{"compound": "a single Ru adatom on Cu(100) with Co in a quarter of its top layer", "method": "RPBE", "remark": "not checked against measurements; the added element's arrangement is assumed", "lowest hopping diffusion barrier [eV]": 1.349, "adatom–surface atom exchange barrier, E_ex [eV]": 0.627}
{"compound": "single Mo adatom on Ru(0001) with Pt in a quarter of its top layer", "method": "r2SCAN+rVV10", "remark": "not checked against measurements; the program warned about an electronic state; the added element's arrangement is assumed", "lowest hopping diffusion barrier [eV]": 1.183}
{"compound": "adsorbed Mo monomer on W(110) stretched biaxially by 3%", "method": "RPBE", "remark": "not checked against measurements", "lowest hopping diffusion barrier [eV]": 0.816}
{"compound": "isolated Mo adatom on Mo(110) with in-surface Zn at a concentration of 1/4 ML", "method": "RPBE", "remark": "not checked against measurements; the added element's arrangement is assumed", "lowest hopping diffusion barrier [eV]": 1.425, "adatom–surface atom exchange barrier, E_ex [eV]": 1.079}